Compound, Space group, Functional, Theoretical electronic band gap [eV]
cubic Li2TlSb, Fm-3m, WC, 0.2